According to r2SCAN-D4//ωB97X-D3(BJ), the electron-induced dipolar dissociation of gaseous H2NO into H⁻ and HNO⁺ (remark: not checked against measurements) has a thermochemical threshold at 0 K of 12.25 eV.
At the r2SCAN+rVV10//rev-vdW-DF2 level, SiCH3 adsorbed on Si-terminated PtSi(011) (axes b < a < c) (remark: the same calculation in rev-vdW-DF2 missed its lab check) shows an energy of formation from CH4(g), SiH4(g) and H2(g) of -0.16 eV.
According to r2SCAN+rVV10//rev-vdW-DF2, SiH2Cl2 adsorbed on Si-terminated C54-TiSi2(111) precovered with 10.3 Cl per nm² (1.36 nm² cell) (remark: the same calculation in rev-vdW-DF2 missed its lab check on clean surfaces; the surface itself rearranges; the layer rearranges into a lower form than its reference; an adsorbed state may be short-lived; the layer has a lower arrangement that the search missed; may include a further rebuilding of the surface) has a ΔE_ads (negative for stable adsorption) of -0.29 eV.
According to r2SCAN meta-GGA, an O atom (bonded to 1 In and 2 Ga; 2.91 Å from the defect) at interstitial H (charge +1; as a hydroxyl; nearest metals Ga at 2.5 Å, In at 2.7 Å, Ga at 2.8 Å, In at 3.1 Å and Ga at 3.2 Å) in a-InGaZnO (In:Ga:Zn = 1:4:1) (remark: not checked against measurements; a learned potential made the glass; without the cell's charged background, about 0.2 eV higher per unit of positive charge; with the core hole its sign may differ) has an initial-state O 1s binding energy relative to the average for oxygen in the defect-free film of 0.34 eV and an initial-state oxygen 1s core-electron binding energy minus that of the same atom without the defect of 0.08 eV.
According to HSE06 hybrid DFT, an O vacancy–H complex near the amorphous Al2O3/bixbyite In2O3(001) interface (1.2 Å deep in a-Al2O3, measured from interface 1) (remark: one site in one model; one charge is only metastable; the passivant doesn't stay bonded at the defect; includes a wider rearrangement of the stack; its depth differs with its charge; this method missed its lab check) has an ε(+3/+1) − E_VBM of bixbyite In2O3 of 3.10 eV.
According to r2SCAN+rVV10, tetragonal P42/nmc ZrO2 (ε_xx = ε_yy = -3% referred to the polar phase's (101) plane, this phase's own lowest-energy orientation) has a volume per cation of 32.77 Å³ and an average in-plane stress (positive = tensile, negative = compressive) of -10.8 GPa.
At the transition-state theory on optB88-vdW//r2SCAN+rVV10 level, H2 adsorbed on methylated amorphous SiO2 (a model of SiOCH), with 2.8 Si-CH3 and 1.4 OH per nm², carrying the product of O-H* + RuCpEt(CO)2 → O-RuEt(CO)2* + CpH (1.45 nm² cell, gas at 10 Pa) (remark: not checked against measurements; one patch of a glass that a learned potential made; the adsorbed molecule has a nearly broken bond; the slab may have a lower form) shows a log10 of the equilibrium site occupancy (fraction of sites) by the intact molecule at 250 °C, neglecting reactions of -11.8.
At the transition-state theory on rev-vdW-DF2//r2SCAN+rVV10 (no better than guessing on published processes) level, the initial uptake of bis(ethylcyclopentadienyl)ruthenium after the inhibitor diethyl sulfide (100 Pa; a layer with a one-molecule gap in each cell wherever it stays) on bare Ru(0001) versus amorphous Si3N4 with 4.3 NH2 and 4.3 NH per nm² (precursor partial pressure 10 Pa) (remark: this method missed its lab check on sticking probabilities; first steps on ideal surfaces, not a film's selectivity; one patch of a glass that a learned potential made; the slab has a lower form; this approach missed its lab check on selectivity; uptake on Ru(0001) is rough; uptake on Si3N4 is rough) shows a log10 of the ratio of the uptake rate on Ru(0001) to that on Si3N4 at 150 °C of 22.8, a log10 of the ratio of the uptake rate on Ru(0001) to that on Si3N4 at 250 °C of 18.5 and a log10 of the ratio of the uptake rate on Ru(0001) to that on Si3N4 at 350 °C of 15.5.
According to r2SCAN+rVV10, fluorinated rutile GeO2(110), with 5.6 terminal F and 5.6 bridging F per nm² (remark: a thin slab's edges, which may be those of its other face) has a VBM vs. vacuum of -9.73 eV and a conduction band minimum relative to the vacuum level of -6.95 eV.
According to HSE06 on r2SCAN geometries, an O atom (bonded to 2 In, 1 Ga and 1 Zn; 2.64 Å from the defect) at interstitial H (charge -1; as H on metal; nearest metals In at 1.8 Å, In at 1.8 Å, Ga at 2.7 Å, Ga at 3.1 Å and In at 3.2 Å) in InGaZnO4 in the amorphous phase (remark: such values missed their lab check; a learned potential made the glass; usually not the lowest form at this charge; the sign means little, as η is near 1) has an oxygen-17 quadrupolar coupling C_Q of -1.42 MHz.
According to transition-state theory on ωB97M-V//r2SCAN+rVV10, the reaction N-[C4H8O]* + Ru(EtCp)2 → N-Ru(EtCp)* + [C4H8O]EtCp* (Ru(EtCp)2 = bis(ethylcyclopentadienyl)ruthenium) at a full inhibitor layer of butanal (bound by butanal → C4H8O*; 0.9 per nm²) on a-Si3N4 with 4.3 NH2/nm² and 4.3 NH/nm² (surface cell area 1.16 nm², p = 10 Pa) (remark: not checked against measurements; a structure isn't fully relaxed; from a constrained structure, not a true saddle; its edge-sharing tetrahedra may be unusually reactive; one patch of a glass that a learned potential made; the slab has a lower form; with estimated vibrations) has a log10 of the rate constant from the adsorbed state in s⁻¹ at 250 °C of -48.1.
According to r2SCAN+rVV10, wurtzite Zn0.67Mg0.33O with Ga on 12.5% of the cation sites and compensating vacancies on 6.25% of the cation sites (stress-free, one quasi-random Zn23Mg16Ga6O48 cell, uniform polarization reversal through the layered hexagonal structure) has a V/N_cation at the transition state of 22.63 Å³, a c/a (TS) of 1.417 and a calculated band-gap energy (at the transition state) of 1.93 eV.
At the HSE06 hybrid DFT level, P21/c Hf0.5Zr0.5O2 with 12.5% of the cations replaced by La, charge-balanced by O vacancies at 3.12% site concentration (unstressed, disorder represented by a single Hf14Zr14La4O62 quasirandom cell) (remark: not checked against measurements) shows a minimum pseudocubic lattice parameter of 5.216 Å, a middle pseudocubic lattice parameter of 5.244 Å and a length of the longest pseudocubic cell edge of 5.368 Å.
At the r2SCAN meta-GGA level, a Ga atom (bonded to 5 O; 3.31 Å from the defect) at interstitial H (charge -1; as H on metal; nearest metals In at 1.9 Å, In at 1.9 Å, Zn at 2.7 Å, In at 3.2 Å and In at 3.3 Å) in a-InGaZnO (In:Ga:Zn = 3:2:1) (remark: such values missed their lab check; a learned potential made the glass; usually not the lowest form at this charge) shows a ⁷¹Ga quadrupole coupling constant (C_Q) of 9.1 MHz and a η_Q of 0.66.
At the r2SCAN meta-GGA level, layered hexagonal phase of ZnO with titanium on 2.08% of the cation sites and a compensating cation-vacancy concentration of 2.08% of those sites, constrained to stay flat (unstressed, disorder represented by a single Zn46TiO48 quasirandom cell) (remark: not checked against measurements) shows an a-axis length of 3.420 Å and a c-axis length of 4.471 Å.
At the HISS level, interstitial H near the a-SiO2/a-InGaZnO4 interface (0.3 Å into the amorphous SiO2 from interface 2, bonded to 1 O in charge +1 and to 1 In + 1 Zn in charge -1, E_F at the VBM of amorphous InGaZnO4, vs. H2 molecules) (remark: one site in one model; the H stays a proton, with its electrons on the stack's own atoms; a charge may be bound only by the small cell; not checked against measurements) shows a formation energy of the defect with charge q = 0 of 0.55 eV.